Ta3V3Rh2 (R32), (10-10) surface, 4.0 Å film | r2SCAN+SOC (remark: doubtful: it includes the strain energy of another functional's geometry) | surface energy: 2.95 J/m²
Y5Cu4Al (P4/mmm), (110) surface, 4.9 Å film | PET-OMat-S (machine-learned potential) | surface energy: 0.86 J/m²
Al3In2RhY3 (P-62m), (10-10) facet, 18.5 Å thick | HSE12 (remark: doubtful: it includes the strain energy of another functional's geometry) | surface energy: 1.30 J/m²
ordered InP0.5As0.5 (P4/mmm), (110) facet, 8.3 Å thick | r²SCAN | surface energy: 0.46 J/m²
La3P2 (R-3m), (11-20) surface, 4.1 Å film | PBEsol | surface energy: 0.99 J/m²
CuKTe (P6_3/mmc), (11-20) facet, 8.8 Å thick | HSE06 | surface energy: 0.32 J/m²
PdV (Pnma), (110) facet, 3.9 Å thick | MEAM (force field) | surface energy: 2.34 J/m²
half-Heusler PdMgSb, (110) facet, 11.1 Å thick | r2SCAN+SOC (remark: doubtful: it includes the strain energy of another functional's geometry) | surface energy: 0.94 J/m²
PuB12 (plutonium dodecaboride) (Fm-3m), (001) facet, 11.1 Å thick | r²SCAN (remark: doubtful: it includes the strain energy of another functional's geometry) | surface energy: 4.03 J/m²
ZnTi2O (Cmcm), (110) facet, 8.7 Å thick | HSE12s (remark: doubtful: it includes the strain energy of another functional's geometry) | surface energy: 1.77 J/m²
Ag2RbCl3 (Immm), (010) facet, 8.2 Å thick | r²SCAN | surface energy: 0.21 J/m²
ZnBi2O4 (C2/m), (010) surface, 6.8 Å film | r²SCAN | surface energy: 0.60 J/m²